Computed values

Crystal & Symmetry & Case & Theory & Remark & Result \\
\hline
gaseous IrCp(OH2) & - & name: aqua(cyclopentadienyl)iridium & ωB97M-V//ωB97X-D3(BJ) & a ground state's spin is unsure & change in the cation's energy on relaxing from the neutral's geometry -0.33 eV \\
Al(N(CH3)2)3 adsorbed on Al/Rh-terminated RhAl(110) & - & - & RPBE//rev-vdW-DF2 & the same calculation in rev-vdW-DF2 missed its lab check on binding energies & harmonic free energy of adsorption at 10 Pa (200 °C) 0.65 eV; harmonic free energy of adsorption at 10 Pa (300 °C) 0.95 eV; harmonic free energy of adsorption at 10 Pa (400 °C) 1.25 eV \\
cyclo[CH(O)CHCHCHCH]* → C5H5* + O* on the Ni(111) surface & - & - & optB88-vdW//rev-vdW-DF2 & not checked against measurements & reaction energy (each species adsorbed separately) -1.05 eV \\
aluminium nitride & - & Si_N, charge +2, spin 3/2, about C3v symmetry, nucleus: N with 4 Al at 1.84 to 1.91 Å, 3.17 Å from the atom with the most spin, mean of 6 alike & hybrid DFT (HSE06) & - & isotropic ¹⁴N hyperfine coupling a 3.19 MHz; axial ¹⁴N hyperfine coupling b (A∥ = a + 2b) 1.24 MHz; quadrupole coupling eQVzz/h of ¹⁴N 0.22 MHz; field-gradient asymmetry η 0.75; net spin on the atom (in its Voronoi cell) 0.066 electrons; net s spin on the atom (in its PAW sphere) 0.004 electrons \\
amorphous indium gallium zinc oxide with an atomic ratio of In:Ga:Zn = 4:2:3 & - & O atom (bonded to 3 In and 1 Zn; 2.56 Å from the defect) at an O vacancy holding one H (charge -1; as H on metal; the missing O was bonded to 3 In and 1 Zn; nearest metals In at 1.9 Å, In at 2.2 Å, In at 2.2 Å, In at 2.4 Å and Zn at 2.9 Å) & LAK on r2SCAN geometries & such values missed their lab check; a learned potential made the glass; it may ionize in a larger cell; metals trap two of the electrons, and in HSE06 such forms are almost never as stable as charge +1; the sign means little, as η is near 1 & quadrupole coupling C_Q of ¹⁷O -2.88 MHz \\
AlMe2Cl on clean Cu(100) & - & molecular adsorption, coverage 0.99 nm⁻² & r2SCAN+rVV10 & this method missed its lab check; counts from the monomer, though the vapour can be largely dimers & adsorption energy (negative if bound) -1.54 eV \\
encounter complex in the gas-phase protolytic reaction of WOCl4 with CH3OH yielding WO(CH3O)Cl3 and HCl & - & spin multiplicity 1 & r2SCAN-D4//ωB97X-D3(BJ) & not checked against measurements & enthalpy at 298 K relative to the separated reactants -69.5 kJ/mol \\
iridium & Fm-3m & Ir-site Hf at the energy barrier top for 1/6[11-2] shear on (111) & DFT (r2SCAN) & - & Bader charge of Hf (on the site nearest the fault plane) 1.86 e; distance from Hf to its nearest atom (on the site nearest the fault plane) 2.697 Å; Bader charge of Hf (far from the fault) 1.84 e; distance from Hf to its nearest atom (far from the fault) 2.733 Å; relaxation volume (far from the fault) 4.6 Å³ \\
a-In-Ga-O (cation ratio In:Ga = 2:1) & - & In atom (bonded to 6 O at 2.10 to 2.56 Å), pristine, quenched model 2 & LAK on r2SCAN geometries & such values missed their lab check, which had only other elements; a learned potential made the glass & quadrupole coupling C_Q of ¹¹⁵In 103 MHz \\
AlMe2(OiPr) adsorbed on TiN(111), with a full layer of O in the places of the next N, and H on one O in three & - & molecular adsorption, coverage 1.08 nm⁻² & r2SCAN+rVV10 & an idealized termination; at best metastable, as a reacted form is lower in r2SCAN+rVV10 & net Bader charge on the adsorbate 0.04 e; work function change on adsorption 0.17 eV \\
reaction TiCl4(g) + 52/9 [Al(CH3)2Cl]2(g) + 13/2 H2(g) → Al3Ti(s) + 13/9 Al(CH3)3(g) + 52/9 Al(CH3)Cl2(g) + 4/3 AlCl3(g) + 13 CH4(g) & - & - & rev-vdW-DF2 & this method missed its lab check, putting depositions too far uphill & electronic reaction energy -1.03 eV; reaction free energy with each gas at 1 bar (200 °C) -5.69 eV; reaction free energy with each gas at 1 bar (300 °C) -6.78 eV; reaction free energy with each gas at 1 bar (400 °C) -7.81 eV \\
bare W(110) & - & Mo(CO)6 adsorbed on a full inhibitor layer of butyl(dimethylamino)dimethylsilane (bound by SiMe2(nBu)(NMe2) → SiC8H20N* + ½ H2; 2.0 per nm²), 1.48 nm² cell & transition-state theory on rev-vdW-DF2//r2SCAN+rVV10 & not checked against measurements; it binds more strongly between the inhibitors; with estimated vibrations & Arrhenius activation energy of molecular desorption (250 °C) 0.37 eV; log10 of the rate constant of molecular desorption in s⁻¹ (150 °C) 12.0; log10 of the rate constant of molecular desorption in s⁻¹ (250 °C) 12.9 \\